| Compound | Symmetry | System | Method | Remark | Result |
|---|---|---|---|---|---|
| GdAgOSe | P4/nmm | - | PBEsol | - | hole effective mass (harmonic mean over directions) 0.380 m_e; Voigt–Reuss–Hill shear modulus 39.45 GPa; Hill Young's modulus EH 102.2 GPa; stiffness matrix element C11 158.9 GPa; stiffness matrix element C12 68.31 GPa; stiffness matrix element C13 55.09 GPa |
| In4IrSc5 | #123 | - | PBEsol | - | optical reflectance for 589 nm light 54.07 %; RI at 589 nm 3.158; 589 nm extinction coefficient 3.196; RI at 193 nm 0.766; 193 nm extinction coefficient 2.317 |
| Ti6ZnSn | P4/mmm | +1.5% biaxial strain in the (001) plane, other dimensions held | PET-MAD-S 1.6 (machine-learned potential) | - | total energy per atom referenced to zero strain 4.867 meV per atom; mean in-plane stress (negative in compression) 2.986 GPa |
| Pt2ZrSSe5 | #156 | using the VPt2SSe5 cell parameters | vdW-DF-cx | - | computed energy gap 0.00 eV |
| MnFe3PtCo | Pmm2 | - | r²SCAN | doubtful | orbital magnetic moment of the most magnetic element 0.046 Bohr magnetons |
| C2H4P4 | #9 | - | r2SCAN+rVV10 | doubtful | electron effective mass 5.00 m_e |
| C5H5FBrN | #11 | at a pressure of 1.5 GPa | DD-r2SCANH | - | computed Eg^dir 5.063 eV |
| SnSi5N8 | Pm | +4.5% shear strain between [010] and [001] | GFN1-xTB (tight binding) | doubtful | electron effective mass 1.19 m_e |
| Cd5S2Se3 | #139 | uniaxial strain ∥ [001]: -1.2% | r²SCAN | - | volume per atom 21.9 A^3/atom |
| FeCo2Rh | I4/mmm | - | PET-OMat-S (machine-learned potential) | - | Voigt–Reuss–Hill shear modulus 72.70 GPa; Hill Young's modulus EH 180.9 GPa; energy relative to the I-4m2 phase 5.29 meV per atom; νH 0.244; aggregate compressional wave velocity VP 4.750 km s⁻¹; polycrystalline transverse sound velocity 2.764 km s⁻¹ |
| ZnCuCoTi | #216 | - | LDA (VWN) | - | DOS within ~0.2 eV of EF 0.944 states/eV per atom; mean Fermi velocity ⟨vF⟩ 2.769 10⁵ m/s; max. atomic spin moment ms 0.000 Bohr magnetons |
| CdRbCl2Br | #123 | uniaxial strain ∥ [001]: +2% | PBEsol | - | total energy per atom referenced to zero strain 1.511 meV per atom; σ_uniaxial (tensile > 0) 0.929 GPa |
| AlPd2Y | #194 | under biaxial strain of +2% in the (0001) plane | BLYP | - | computed energy gap 0.00 eV |
| ZnGe2O5 | #2 | - | AK13 | - | hole effective mass (harmonic mean over directions) 3.007 m_e |
| CH3Cl | #14 | - | r2SCAN+D3(BJ) | - | volume per atom 12.0 A^3/atom |
| PtIrBaO6 | #149 | under biaxial strain of +0.5% in the (0001) plane | PBEsol | doubtful | total energy per atom referenced to zero strain 0.492 meV per atom; mean in-plane stress (negative in compression) 1.177 GPa |
| Al4Ni2CoIr | #69 | - | r²SCAN | - | theoretical density 8.144 g/cm3; average nearest-neighbor distance ⟨dNN⟩ 2.476 angstrom; lattice parameter a 5.760 angstrom; lattice parameter b 8.227 angstrom; length of lattice vector c 16.40 angstrom |
| CdRhIrTi | #216 | - | PBEsol | without LO-TO splitting | top zone-centre optical mode 209 cm-1 |
| Ti2W3Si2C7 | #160 | uniaxial strain ∥ [0001]: +1% | PET-OMat-S (machine-learned potential) | - | total energy per atom referenced to zero strain 0.906 meV per atom; σ_uniaxial (tensile > 0) 2.521 GPa |
| Sn2WO6 | #136 | - | HLE17 | doubtful | optical reflectance for 589 nm light 22.47 %; 589 nm extinction coefficient 1.193 |
| TiGa4O8 | #12 | at a pressure of 6 GPa | r²SCAN | - | hole effective mass (harmonic mean over directions) 3.189 m_e |
| Al2AgCuS3Te | #8 | - | PBEsol | - | enthalpy of formation -0.62 eV/atom |
| Co2Zr2HfSc2 | #1 | uniaxial strain ∥ [100]: +2% | PET-OMat-S (machine-learned potential) | - | total energy per atom referenced to zero strain 1.908 meV per atom; σ_uniaxial (tensile > 0) 1.613 GPa |
| CuPd5 | #123 | - | PBEsol | - | B0 199 GPa |